Calculated properties

Calculations on a substrate-free HfO2 film with a thickness of 5 cation layers, cut parallel to the (101) plane of the polar Pca21 crystal (bare slab, polar direction along c) with HSE06 on r2SCAN+rVV10 geometries (remark: not checked against measurements; it may have no barrier to the lower form; only metastable; the k-mesh can miss a band edge) yield an ionisation potential at the positive polar surface of 6.05 eV, an ionization energy of the negative polar surface of 7.31 eV, an EA (positive polar face) of 1.61 eV, a P− surface electron affinity of 2.87 eV and a theoretical VBM–CBM gap (counting any surface states) of 4.4 eV.